Task: estimate the HSE06 on r2SCAN+rVV10 geometries result for a (001)-oriented SrZrO3/BaZrO3 perovskite superlattice (1 and 1 cation planes in turn, stress-free, space group P21/m) (remark: not checked against measurements; its symmetry isn't settled).
Answer: theoretical band gap 5.0 eV